| Compound | Symmetry | Method | Remark | Result |
|---|---|---|---|---|
| triclinic FeSi22O44(PO4) | #1 | r²SCAN | - | volume 12.7 Å^3/atom |
| triclinic Li15CuNi4(PO4)8 | #1 | r²SCAN+U | - | formation energy -2.37 eV/atom |
| monoclinic Ag2Ge2O7 | #15 | r²SCAN | - | formation energy -0.87 eV/atom |
| monoclinic HfZrO4 (hafnium zirconate) | #14 | HSE | - | calculated E_g (direct) 5.73 eV |
| orthorhombic Ba3Ag2O5 | #61 | r²SCAN | - | compression modulus 77 GPa |
| La3RuSbSiO2Br | P4/nmm | r²SCAN | - | density ρ 6.57 g/cm3; energy relative to competing phases 19 meV per atom; E_coh per atom 5.93 eV/atom; total density of states (TDOS) at E_F 0.22 per eV per atom |
| chalcopyrite-type LiPN2 | - | TASK | - | calculated TASK lowest direct band gap minus fundamental band gap 0.89 eV |
| triclinic Gd4CuCr6O24 | #1 | r²SCAN | the magnetic order is undecided | net magnetic moment μ 0.83 μB/atom |
| trigonal Mg2Ni2Ta2O9 | #158 | r²SCAN+U | - | density ρ 6.96 g/cm3; energy relative to competing phases 15 meV per atom |
| tetragonal Ga4SbAsP2 | #82 | r²SCAN+rVV10 | - | net magnetic moment μ 0.00 μB/atom |
| orthorhombic CuCdGeO4 | #62 | HSE | - | volume 12.9 Å^3/atom |
| triclinic Na8CdSb2O10 | #2 | r²SCAN | - | density ρ 4.53 g/cm3; energy relative to competing phases 17 meV per atom; E_coh per atom 3.76 eV/atom |
| monoclinic GaB4As5 | #5 | HSE | - | calculated electronic band gap 1.58 eV |
| hexagonal YNi3Rh3As4 | #187 | r²SCAN | - | compression modulus 178 GPa |
| Tl2Ge6S7 | Cm | vdW-DF3-opt2 | - | volume 22.1 Å^3/atom |
| tetragonal Sr4As2S | #122 | r²SCAN+rVV10 | - | net magnetic moment μ 0.00 μB/atom |